Calculated properties

the reaction ZrF4* + H* → ZrF3* + HF* on Si-terminated ZrSi2(021) (axes c < a < b) | optB88-vdW//rev-vdW-DF2 (remark: this method puts whole depositions too far uphill) | reaction energy at infinite separation of the adsorbed species 1.50 eV
alpha-Al2O3 in R-3c, F on O's site next to La on Al's site, in its lowest form at each charge | DD-r2SCAN (remark: not checked against measurements) | relaxation volume (charge state -1, electron reservoir at the VBM) 21.6 Å3 | V_rel (q = -1, EF = CBM) 13.5 Å3 | biaxial strain coefficient of the formation energy ((001) plane, tensile strain positive) in charge state -1, Fermi energy at the valence-band maximum -895 meV/% | strain derivative of the defect formation energy for uniaxial stress along [100] (tensile strain positive), charge state -1, EF at the VBM, minimum over defect orientations -332 meV/% | maximum strain derivative of the defect formation energy over orientations, uniaxial tension along [100], charge state -1, Fermi level at the VBM -300 meV/%
amorphous In-Ga-O with In:Ga = 2:1, O atom (bonded to 2 In and 1 Ga; 3.08 Å from the defect) at an O vacancy (charge +2; the missing O was bonded to 2 In and 1 Ga; nearest metals In at 2.0 Å, In at 2.1 Å, Ga at 2.4 Å, In at 2.9 Å and Ga at 3.4 Å) | DFT (r2SCAN) (remark: not checked against measurements; a learned potential made the glass; includes a lasting rearrangement of the glass; without the cell's charged background, about 0.2 eV higher per unit of positive charge; with the core hole its sign may differ) | O 1s binding energy shift in the initial-state approximation, relative to the O mean in the pristine film 0.19 eV | defect-induced initial-state shift in the O 1s binding energy of the same atom 0.07 eV
amorphous Ga-Zn oxide (Ga:Zn = 1:5), O atom (bonded to 4 Zn at 1.93 to 2.09 Å), defect-free, quenched sample 7 | DFT (r2SCAN) (remark: such values missed their lab check; a learned potential made the glass) | ¹⁷O quadrupole coupling C_Q (eQV_zz/h) 2.42 MHz | electric field gradient asymmetry parameter 0.70
Pt(111) (clean surface), ordered monolayer of the alcohol C12H26O (R-OH → RO* + ½ H2, R = dodecyl), 5 molecules per nm², 1 per cell | rev-vdW-DF2 (remark: this kind of calculation missed its lab check; such tilts were far too large) | chain tilt with respect to the substrate normal 34 deg
amorphous Al₂O₃ layer between (001)-oriented TaN electrodes with an additional 4.8 oxygen atoms per square nanometre, Ta atom (bonded to 1 O at 2.03 Å and 4 N at 2.15 to 2.27 Å; 2.3 Å from the defect's centre; in the electrode's outer plane) at an N vacancy (in the electrode's outer plane) in a stack | r2SCAN ΔSCF (remark: atoms' shifts narrowly missed their lab check; one small model of the interface; the stack has a lower, rebuilt form) | Ta 4f core-level shift (CLS) referenced to the same atom in the defect-free cell -0.40 eV
gas-phase protolysis Pt(MeCp)(CH3)3 + PH3 → Pt(MeCp)(CH3)2(PH2) + CH4 | r2SCAN-D4//ωB97X-D3(BJ) (remark: the same calculation in ωB97M-V missed its lab check on transition metals' reaction enthalpies) | H(products) − H(reactants) at 298 K -91.6 kJ/mol
gas-phase reaction Mo(MeCp)(CO)(NO) + SiH3NHSiH3 → MoH(N(SiH3)2)(MeCp)(CO)(NO), second reactant: a molecular model of an imide bridge; surface modeled: silicon nitride | PBE0-D3(BJ)//ωB97X-D3(BJ) (remark: not checked against measurements; the path may end in a higher isomer of the product) | H(products) − H(reactants) at 298 K -90.4 kJ/mol
the reaction Co(CO)3(NO)* → Co(CO)3* + NO* on Si-terminated CoSi2(111) precovered with 2.7 N(CH3)2 per nm², 1.12 nm² cell | harmonic transition-state theory on RPBE//rev-vdW-DF2 (remark: any barrier to entering the layer is left out; DFT didn't follow the whole path; may be too fast, as any rise to the separated fragments isn't counted) | log10 of the unblocked reaction probability per gas-surface encounter at 300 °C (no blocking by the layer) -18.2
monoclinic ZrO₂, C-Al pair (C_O–Al_Zr), charge 0, spin 1/2, on the O site with 3 Zr at a mean 2.09 Å, about C1 symmetry, nucleus: Zr with 7 O at 2.03 to 2.34 Å, 3.31 Å from the atom with the most spin | r2SCAN on HSE06 geometries (remark: this charge is never the stable one; the isotropic part is numerically unsure by about 3 MHz; the isotropic part lacks core polarization; in a test radical the isotropic part was over 25% off the all-electron value) | ⁹¹Zr isotropic hyperfine coupling constant -7.82 MHz
near-interface O vacancy with N incorporated in an amorphous Al₂O₃/bixbyite In₂O₃(001) stack, 4.7 Å into the bixbyite In2O3 from interface 1 | HISS (remark: one site in one model; the passivant doesn't stay bonded at the defect; the defect moves or rebonds away from this site; includes a wider rearrangement of the stack; the same calculation in HSE06 missed its lab check) | EV-referenced ε(+5/+4) of bixbyite In₂O₃ 0.07 eV
amorphous 5:1:6 indium-gallium-zinc oxide, O atom (bonded to 3 In and 1 Zn; 2.77 Å from the defect) at interstitial H (charge -1; as H on metal; nearest metals Zn at 1.6 Å, In at 2.0 Å, Zn at 2.4 Å, Zn at 2.6 Å and Zn at 3.2 Å) | DFT (r2SCAN) (remark: such values missed their lab check; a learned potential made the glass; usually not the lowest form at this charge; includes a lasting rearrangement of the glass) | ¹⁷O quadrupole coupling C_Q (eQV_zz/h) 2.90 MHz | electric field gradient asymmetry parameter 0.15
the gas-phase ligand exchange Pt(MeCp)(CH3)3 + TiCl4 → Pt(MeCp)(CH3)2Cl + Ti(CH3)Cl3 | transition-state theory with Eckart tunneling on ωB97M-V//ωB97X-D3(BJ) (remark: not checked against measurements) | log10 of the bimolecular rate constant in cm³/(molecule·s) at 100 °C (high-pressure limit) -38.1 | log10 of the bimolecular rate constant in cm³/(molecule·s) at 200 °C (high-pressure limit) -33.4 | log10 of the bimolecular rate constant in cm³/(molecule·s) at 300 °C (high-pressure limit) -30.3 | log10 of the bimolecular rate constant in cm³/(molecule·s) at 400 °C (high-pressure limit) -28.1
near-interface O vacancy complexed with 2 H atoms at a-SiO₂/β-Ga₂O₃(-201), 1.0 Å into the β-Ga2O3 from interface 1 | hybrid DFT (HSE06) (remark: one site in one model; the passivant doesn't stay bonded at the defect; a nearby site is lower; a lower state of another sort isn't counted; includes a wider rearrangement of the stack; its depth differs with its charge; this method missed its lab check) | (+4/+2) defect level above EV of β-Ga₂O₃ 1.96 eV
amorphous Ga-Zn oxide (Ga:Zn = 1:1), Zn atom (with a share of the trapped electrons; neighbours O at 1.95, 2.08 and 2.13 Å; nearest metal Ga at 2.40 Å; 1.39 Å from the defect) at an O vacancy (charge 0; the missing O was bonded to 2 Ga and 1 Zn; nearest metals Zn at 1.4 Å, Ga at 1.7 Å, Ga at 3.0 Å, Ga at 3.1 Å and Ga at 3.4 Å) | LAK on r2SCAN geometries (remark: such values missed their lab check; a learned potential made the glass; the sign means little, as η is near 1) | ⁶⁷Zn NQCC (C_Q) -20.7 MHz | electric field gradient asymmetry parameter 0.99
zinc-blende BN, B on the N site, charge +3, spin 1/2, about C1 symmetry, nucleus: N with 4 B at 1.48 to 1.58 Å, 2.69 Å from the atom with the most spin | PBEsol on HSE06 geometries (remark: this charge is never the stable one) | isotropic ¹⁴N hfcc 3.25 MHz | ¹⁴N dipolar HFCC A_dip (A∥ = A_iso + 2A_dip) 2.07 MHz | e²Qq/h (¹⁴N) 0.28 MHz | net unpaired spin inside the atomic Voronoi polyhedron 0.032 electrons